Calculations on Al3 Ni5 [Cmmm, No. 65] (r2SCAN structure, axes c < a < b) with HSE06 yield a Sharvin conductance per unit area through the (111) plane of 0.588 ×10¹⁵ S/m².
Calculations on rock-salt YTe [Fm-3m] (r2SCAN structure) with PBEsol (remark: without dispersion, so weakly bound layers or chains may lie too far apart; the lattice has imaginary phonons at 295 K in one or more functionals) yield a Sharvin conductance per unit area through the (001) plane of 0.555 ×10¹⁵ S/m², a Sharvin conductance per unit area through the (110) plane of 0.627 ×10¹⁵ S/m² and a Sharvin conductance per unit area through the (111) plane of 0.658 ×10¹⁵ S/m².
Calculations on Ca3 Ga4 Ni4 [I-43m, No. 217] (r2SCAN structure) with r²SCAN+SOC yield a Sharvin conductance per unit area through the (001) plane of 0.300 ×10¹⁵ S/m², a Sharvin conductance per unit area through the (110) plane of 0.322 ×10¹⁵ S/m² and a Sharvin conductance per unit area through the (111) plane of 0.336 ×10¹⁵ S/m².
With PBEsol, we obtain for Be1 Ta2 [I4/mcm, No. 140] (remark: not checked against measurements) a Sharvin conductance per unit area through the (001) plane of 0.870 ×10¹⁵ S/m², a Sharvin conductance per unit area through the (100) plane of 0.574 ×10¹⁵ S/m², a Sharvin conductance per unit area through the (110) plane of 0.604 ×10¹⁵ S/m², a Sharvin conductance per unit area through the (101) plane of 0.794 ×10¹⁵ S/m², a Sharvin conductance per unit area through the (111) plane of 0.759 ×10¹⁵ S/m² and an orientation-averaged ballistic conductance per unit area of 0.708 ×10¹⁵ S/m².
Calculations on LaRh6Ge4 [P-6m2] (r2SCAN structure) with r²SCAN+SOC yield a Sharvin conductance per unit area through the (0001) plane of 0.398 ×10¹⁵ S/m², a Sharvin conductance per unit area through the (10-10) plane of 0.309 ×10¹⁵ S/m², a Sharvin conductance per unit area through the (11-20) plane of 0.310 ×10¹⁵ S/m² and a Sharvin conductance per unit area through the (10-11) plane of 0.364 ×10¹⁵ S/m².
Calculations on Y2Ir3Ge5 [Ibam] (r2SCAN structure, axes c < a < b) with LAK yield a Sharvin conductance per unit area through the (001) plane of 0.245 ×10¹⁵ S/m², a Sharvin conductance per unit area through the (100) plane of 0.222 ×10¹⁵ S/m², a Sharvin conductance per unit area through the (010) plane of 0.250 ×10¹⁵ S/m², a Sharvin conductance per unit area through the (110) plane of 0.247 ×10¹⁵ S/m², a Sharvin conductance per unit area through the (101) plane of 0.240 ×10¹⁵ S/m² and a Sharvin conductance per unit area through the (011) plane of 0.251 ×10¹⁵ S/m².
Calculations on Al1 C2 Ta3 [P63/mmc, No. 194] with r2SCAN (remark: not checked against measurements) yield a Sharvin conductance per unit area through the (0001) plane of 0.0821 ×10¹⁵ S/m², a Sharvin conductance per unit area through the (10-10) plane of 0.0995 ×10¹⁵ S/m², a Sharvin conductance per unit area through the (11-20) plane of 0.100 ×10¹⁵ S/m², a Sharvin conductance per unit area through the (10-11) plane of 0.0993 ×10¹⁵ S/m² and an orientation-averaged ballistic conductance per unit area of 0.0956 ×10¹⁵ S/m².
With PBEsol, we obtain for C15 ZrW2 (r2SCAN structure) a Sharvin conductance per unit area through the (001) plane of 0.500 ×10¹⁵ S/m², a Sharvin conductance per unit area through the (110) plane of 0.508 ×10¹⁵ S/m² and a Sharvin conductance per unit area through the (111) plane of 0.502 ×10¹⁵ S/m².
Calculations on B2 AuCd with TASK (remark: not checked against measurements; the lattice has imaginary phonons at 295 K in one or more functionals) yield a Sharvin conductance per unit area through the (001) plane of 0.809 ×10¹⁵ S/m², a Sharvin conductance per unit area through the (110) plane of 0.795 ×10¹⁵ S/m², a Sharvin conductance per unit area through the (111) plane of 0.825 ×10¹⁵ S/m² and an orientation-averaged ballistic conductance per unit area of 0.805 ×10¹⁵ S/m².
With HSE06, we obtain for B2 Mo2 Ru1 [Pnnm, No. 58] (r2SCAN structure, axes c < a < b) a Sharvin conductance per unit area through the (111) plane of 0.712 ×10¹⁵ S/m².
With PBEsol, we obtain for Re3Ge7 [Cmcm] (r2SCAN structure, axes a < b < c) a Sharvin conductance per unit area through the (111) plane of 0.152 ×10¹⁵ S/m².
Calculations on Co1 Nb1 Si1 [Pnma, No. 62] (r2SCAN structure, axes b < a < c) with r2SCAN yield a Sharvin conductance per unit area through the (111) plane of 0.177 ×10¹⁵ S/m².
With HSE06, we obtain for Heusler LiAg2In (r2SCAN structure) a Sharvin conductance per unit area through the (001) plane of 0.803 ×10¹⁵ S/m², a Sharvin conductance per unit area through the (110) plane of 0.774 ×10¹⁵ S/m² and a Sharvin conductance per unit area through the (111) plane of 0.802 ×10¹⁵ S/m².
With r²SCAN+SOC, we obtain for Ge5 La2 Ru3 [Ibam, No. 72] (r2SCAN structure, axes c < a < b) a Sharvin conductance per unit area through the (001) plane of 0.114 ×10¹⁵ S/m², a Sharvin conductance per unit area through the (100) plane of 0.0858 ×10¹⁵ S/m², a Sharvin conductance per unit area through the (010) plane of 0.0639 ×10¹⁵ S/m², a Sharvin conductance per unit area through the (110) plane of 0.0811 ×10¹⁵ S/m², a Sharvin conductance per unit area through the (101) plane of 0.112 ×10¹⁵ S/m² and a Sharvin conductance per unit area through the (011) plane of 0.106 ×10¹⁵ S/m².
With LAK, we obtain for C15 NaPt2 [Fd-3m, No. 227] (r2SCAN structure) a Sharvin conductance per unit area through the (001) plane of 0.576 ×10¹⁵ S/m², a Sharvin conductance per unit area through the (110) plane of 0.572 ×10¹⁵ S/m² and a Sharvin conductance per unit area through the (111) plane of 0.526 ×10¹⁵ S/m².
Calculations on Sb3 Si1 Zr5 [P63/mcm, No. 193] (r2SCAN structure) with LAK yield a Sharvin conductance per unit area through the (0001) plane of 0.332 ×10¹⁵ S/m², a Sharvin conductance per unit area through the (10-10) plane of 0.235 ×10¹⁵ S/m², a Sharvin conductance per unit area through the (11-20) plane of 0.235 ×10¹⁵ S/m² and a Sharvin conductance per unit area through the (10-11) plane of 0.295 ×10¹⁵ S/m².
With r²SCAN+SOC, we obtain for Ag2 In1 Mg1 [Fm-3m, No. 225] (remark: not checked against measurements; the lattice has imaginary phonons at 295 K in one or more functionals) a Sharvin conductance per unit area through the (001) plane of 0.615 ×10¹⁵ S/m², a Sharvin conductance per unit area through the (110) plane of 0.607 ×10¹⁵ S/m², a Sharvin conductance per unit area through the (111) plane of 0.632 ×10¹⁵ S/m² and an orientation-averaged ballistic conductance per unit area of 0.617 ×10¹⁵ S/m².
With LAK, we obtain for platinum digermanide [Pnnm, No. 58] (r2SCAN structure, axes c < a < b) a Sharvin conductance per unit area through the (111) plane of 0.414 ×10¹⁵ S/m².
Calculations on La1 Sn1 Zn1 [P63/mmc, No. 194] (r2SCAN structure) with r2SCAN yield a Sharvin conductance per unit area through the (0001) plane of 0.0617 ×10¹⁵ S/m², a Sharvin conductance per unit area through the (10-10) plane of 0.0919 ×10¹⁵ S/m², a Sharvin conductance per unit area through the (11-20) plane of 0.0928 ×10¹⁵ S/m² and a Sharvin conductance per unit area through the (10-11) plane of 0.0924 ×10¹⁵ S/m².
With HSE06, we obtain for Ir1 Ta1 [Pmma, No. 51] (r2SCAN structure, axes b < c < a) a Sharvin conductance per unit area through the (111) plane of 0.952 ×10¹⁵ S/m².
Calculations on LuAlSi [Cmcm] (r2SCAN structure, axes a < c < b) with PBEsol yield a Sharvin conductance per unit area through the (001) plane of 0.376 ×10¹⁵ S/m², a Sharvin conductance per unit area through the (100) plane of 0.532 ×10¹⁵ S/m², a Sharvin conductance per unit area through the (010) plane of 0.295 ×10¹⁵ S/m², a Sharvin conductance per unit area through the (110) plane of 0.504 ×10¹⁵ S/m², a Sharvin conductance per unit area through the (101) plane of 0.474 ×10¹⁵ S/m² and a Sharvin conductance per unit area through the (011) plane of 0.369 ×10¹⁵ S/m².
Calculations on Rh1 Si1 Ta1 [Pnma, No. 62] (r2SCAN structure, axes b < a < c) with PBEsol yield a Sharvin conductance per unit area through the (111) plane of 0.162 ×10¹⁵ S/m².
With r²SCAN+SOC, we obtain for Br3 Ga1 La3 [Pm-3m, No. 221] (r2SCAN structure) (remark: without dispersion, so weakly bound layers or chains may lie too far apart) a Sharvin conductance per unit area through the (001) plane of 0.159 ×10¹⁵ S/m², a Sharvin conductance per unit area through the (110) plane of 0.157 ×10¹⁵ S/m² and a Sharvin conductance per unit area through the (111) plane of 0.158 ×10¹⁵ S/m².
Calculations on tungsten aluminum boride [Cmcm, No. 63] with r2SCAN (remark: not checked against measurements) yield a Sharvin conductance per unit area through the (001) plane of 0.313 ×10¹⁵ S/m², a Sharvin conductance per unit area through the (100) plane of 0.442 ×10¹⁵ S/m², a Sharvin conductance per unit area through the (010) plane of 0.194 ×10¹⁵ S/m², a Sharvin conductance per unit area through the (110) plane of 0.433 ×10¹⁵ S/m², a Sharvin conductance per unit area through the (101) plane of 0.380 ×10¹⁵ S/m² and a Sharvin conductance per unit area through the (011) plane of 0.308 ×10¹⁵ S/m².
Calculations on Y3Ru [Pnma] (r2SCAN structure, axes c < a < b) with LAK yield a Sharvin conductance per unit area through the (111) plane of 0.205 ×10¹⁵ S/m².
Calculations on orthorhombic platinum silicide [Pnma, No. 62] (r2SCAN structure, axes b < a < c) with PBEsol (remark: the lattice has imaginary phonons at 295 K in one or more functionals) yield a Sharvin conductance per unit area through the (111) plane of 0.450 ×10¹⁵ S/m².
Calculations on B7 Re1 Y3 [Cmcm, No. 63] (r2SCAN structure, axes a < c < b) with r²SCAN+SOC yield a Sharvin conductance per unit area through the (001) plane of 0.163 ×10¹⁵ S/m², a Sharvin conductance per unit area through the (100) plane of 0.250 ×10¹⁵ S/m², a Sharvin conductance per unit area through the (010) plane of 0.154 ×10¹⁵ S/m², a Sharvin conductance per unit area through the (110) plane of 0.247 ×10¹⁵ S/m², a Sharvin conductance per unit area through the (101) plane of 0.243 ×10¹⁵ S/m² and a Sharvin conductance per unit area through the (011) plane of 0.163 ×10¹⁵ S/m².
With PBEsol, we obtain for Ca1 Cu4 P2 [P42/mnm, No. 136] (r2SCAN structure) a Sharvin conductance per unit area through the (001) plane of 0.342 ×10¹⁵ S/m², a Sharvin conductance per unit area through the (100) plane of 0.193 ×10¹⁵ S/m², a Sharvin conductance per unit area through the (110) plane of 0.199 ×10¹⁵ S/m², a Sharvin conductance per unit area through the (101) plane of 0.337 ×10¹⁵ S/m² and a Sharvin conductance per unit area through the (111) plane of 0.326 ×10¹⁵ S/m².
Calculations on 211 MAX phase Ti2AlC with HSE06 (remark: not checked against measurements) yield a Sharvin conductance per unit area through the (0001) plane of 0.170 ×10¹⁵ S/m², a Sharvin conductance per unit area through the (10-10) plane of 0.537 ×10¹⁵ S/m², a Sharvin conductance per unit area through the (11-20) plane of 0.515 ×10¹⁵ S/m², a Sharvin conductance per unit area through the (10-11) plane of 0.533 ×10¹⁵ S/m² and an orientation-averaged ballistic conductance per unit area of 0.447 ×10¹⁵ S/m².
Calculations on Rh2 Si1 [Pnma, No. 62] with PBEsol (remark: not checked against measurements) yield a Sharvin conductance per unit area through the (111) plane of 0.552 ×10¹⁵ S/m² and an orientation-averaged ballistic conductance per unit area of 0.571 ×10¹⁵ S/m².
With LAK, we obtain for Ca1 Ge1 [Cmcm, No. 63] (r2SCAN structure, axes c < a < b) a Sharvin conductance per unit area through the (001) plane of 0.286 ×10¹⁵ S/m², a Sharvin conductance per unit area through the (100) plane of 0.208 ×10¹⁵ S/m², a Sharvin conductance per unit area through the (010) plane of 0.148 ×10¹⁵ S/m², a Sharvin conductance per unit area through the (110) plane of 0.208 ×10¹⁵ S/m², a Sharvin conductance per unit area through the (101) plane of 0.262 ×10¹⁵ S/m² and a Sharvin conductance per unit area through the (011) plane of 0.273 ×10¹⁵ S/m².
Calculations on B3 V2 [Cmcm, No. 63] (r2SCAN structure, axes c < a < b) with r2SCAN yield a Sharvin conductance per unit area through the (111) plane of 0.767 ×10¹⁵ S/m².